Relaxed structures from a DFT study of these cases:
- interstitial I in TaN (P-62m)
- a neutral N vacancy in TaN (P-62m)
- I trapped at a vacancy of N in TaN (P-62m)
- a neutral Ta vacancy in TaN (P-62m); the lowest of the inequivalent Ta sites
- I trapped at a vacancy of Ta in TaN (P-62m); the lowest of the inequivalent Ta sites
- I migration by the interstitial mechanism in TaN (P-62m); at rest I takes a site of N and pushes that atom out

They can include metastable forms, forms that only their symmetry keeps from distorting, and reference structures, such as a clean host or a free molecule. Many lattices were held, and may come from another functional. Learned potentials proposed many of the starting structures, and made any amorphous part.

A supercell (1 I, 48 N and 47 Ta atoms), relaxed in r2SCAN:
96
Lattice="5.2104 -9.0247 0 -5.2104 -9.0247 0 0 0 -11.6517" pbc="T T T"
Ta -2.604 -13.535 -11.648
N -0.557 -13.513 -11.649
N 1.559 -11.781 -11.647
N 4.096 -10.949 -11.64
N -1.001 -10.811 -11.647
N -2.972 -9.025 -11.643
Ta 0.003 -9.025 -11.648
N 2.053 -9.025 -11.646
N -1.001 -7.239 -11.647
N 4.096 -7.101 -11.639
N -3.63 -6.287 -11.647
N 1.559 -6.269 -11.647
Ta -2.603 -4.515 -11.648
N -0.557 -4.538 -11.649
N 1.58 -2.738 -11.647
I -5.196 -9.021 -11.344
Ta -0.012 -14.992 -10.19
Ta 0 -12.034 -10.191
Ta 2.566 -10.566 -10.191
Ta -2.556 -10.547 -10.19
Ta -2.555 -7.503 -10.19
Ta 2.565 -7.484 -10.19
Ta 0 -6.016 -10.191
Ta -0.013 -3.057 -10.191
N 1.579 -15.313 -8.746
Ta -2.607 -13.53 -8.737
N -0.563 -13.536 -8.727
N 1.582 -11.773 -8.728
N -1.019 -10.792 -8.73
N 4.184 -10.8 -8.749
Ta -5.209 -9.025 -8.663
N -3.157 -9.025 -8.747
Ta 0.01 -9.025 -8.739
N 2.053 -9.025 -8.743
N -1.019 -7.258 -8.73
N 4.184 -7.25 -8.748
N 1.582 -6.276 -8.728
Ta -2.607 -4.519 -8.737
N -0.563 -4.514 -8.728
N 1.579 -2.737 -8.746
Ta 0 -15.044 -7.279
Ta 0 -12.031 -7.277
Ta -2.605 -10.532 -7.28
Ta 2.604 -10.531 -7.28
Ta -2.605 -7.518 -7.28
Ta 2.604 -7.518 -7.28
Ta -0.001 -6.019 -7.277
Ta 0 -3.006 -7.28
N 1.58 -15.308 -5.823
Ta -2.604 -13.534 -5.826
N -0.561 -13.537 -5.825
N 1.582 -11.771 -5.825
N -1.021 -10.791 -5.825
N 4.186 -10.795 -5.817
Ta -5.207 -9.025 -5.79
N -3.161 -9.025 -5.817
Ta 0.007 -9.025 -5.826
N 2.05 -9.025 -5.823
N -1.021 -7.259 -5.825
N 4.186 -7.255 -5.817
N 1.582 -6.279 -5.825
Ta -2.604 -4.516 -5.826
N -0.561 -4.513 -5.825
N 1.58 -2.742 -5.823
Ta -0.005 -15.044 -4.365
Ta -0.001 -12.03 -4.373
Ta -2.604 -10.53 -4.365
Ta 2.606 -10.537 -4.365
Ta -2.604 -7.52 -4.365
Ta 2.606 -7.513 -4.365
Ta -0.001 -6.02 -4.373
Ta -0.005 -3.006 -4.365
N 1.585 -15.301 -2.922
Ta -2.602 -13.537 -2.922
N -0.561 -13.533 -2.923
N 1.579 -11.774 -2.924
N -1.017 -10.793 -2.925
N 4.189 -10.789 -2.898
Ta -5.206 -9.025 -2.929
N -3.167 -9.025 -2.899
Ta 0.006 -9.025 -2.919
N 2.042 -9.025 -2.922
N -1.017 -7.257 -2.924
N 4.189 -7.261 -2.898
N 1.579 -6.276 -2.924
Ta -2.602 -4.513 -2.921
N -0.561 -4.517 -2.924
N 1.585 -2.749 -2.922
Ta 0 -15.016 -1.466
Ta 0 -12.032 -1.461
Ta -2.58 -10.55 -1.466
Ta 2.577 -10.546 -1.464
Ta -2.581 -7.5 -1.466
Ta 2.577 -7.504 -1.464
Ta 0 -6.019 -1.461
Ta 0 -3.035 -1.466
